formula, symmetry, case, theory, result
Cr₂N₅Zr₃, C2/m, "(100) facet, 8.8 Å thick film", DFT-HSE06, density of electronic states g(E) within roughly 0.2 eV on either side of the Fermi level 0.111 states/eV per atom; spin polarization near the Fermi level -21.39 %; maximum atom-resolved spin moment 2.981 μB
HfRuSc₄, P4/mmm, "(110) facet, 4.5 Å thick film", DFT-HSE06, density of electronic states g(E) within roughly 0.2 eV on either side of the Fermi level 1.036 states/eV per atom
AsN₂SZr₄, P-6m2, "(11-20) facet, 8.4 Å thick film", DFT-HSE06, density of electronic states g(E) within roughly 0.2 eV on either side of the Fermi level 0.387 states/eV per atom
Ni₂W, -, "(110)-cut slab, thickness ≈ 11 Å, indexed as {111} in the underlying cubic cell", DFT-PBEsol, density of electronic states g(E) within roughly 0.2 eV on either side of the Fermi level 0.727 states/eV per atom
AlAuCa, P-62m, -, DFT (LDA), density of electronic states g(E) within roughly 0.2 eV on either side of the Fermi level 0.558 states/eV per atom
AuAgCuIn, P3m1, -, DFT-r2SCAN, density of electronic states g(E) within roughly 0.2 eV on either side of the Fermi level 0.292 states/eV per atom
TaMo2CN2, P-6m2, -, HISS, density of electronic states g(E) within roughly 0.2 eV on either side of the Fermi level 0.248 states/eV per atom
Ti2NbSi6, C222, -, DFT (LDA), density of electronic states g(E) within roughly 0.2 eV on either side of the Fermi level 0.313 states/eV per atom
Ca₄La, R-3m, "(11-20) facet, 5.7 Å thick film", vdW-DF-C09, density of electronic states g(E) within roughly 0.2 eV on either side of the Fermi level 1.188 states/eV per atom
NZnZr₃, Cmcm, -, DFT-PBEsol, density of electronic states g(E) within roughly 0.2 eV on either side of the Fermi level 0.647 states/eV per atom
TiTaMo2, P4mm, "(110) surface, 11.1 Å film", DFT-PBEsol, density of electronic states g(E) within roughly 0.2 eV on either side of the Fermi level 1.011 states/eV per atom
IrSe₄Sn, C2/m, "two-dimensional crystal, 4L", rVV10, density of electronic states g(E) within roughly 0.2 eV on either side of the Fermi level 0.646 states/eV per atom